Simulation summary

H3PO4-promoted hydrolytic cleavage of the Si(NH2)2-NH bond (Si–N) in cyclic Si(NH2)2NH(SiH2NH) (a cluster model for silicon nitride) in water, 3 further explicit waters, etchant at 1 mol/L, associative path
functional: ωB97M-V/C-PCM//B3LYP-D4
remark: this method missed its lab check
ΔGPC relative to isolated reactants (T = 25 °C): -135.7 kJ/mol

Ge(SiH3)(OH)2-SiH3 + NH4⁺/F⁻ (aqueous Ge–Si cleavage, SiGe cluster model), 3 further explicit waters, etchant at 1 mol/L, its parts already together, associative path
functional: r²SCAN-D4/SMD//B3LYP-D4
remark: this method missed its lab check
ΔGPC relative to isolated reactants (T = 25 °C): 0.6 kJ/mol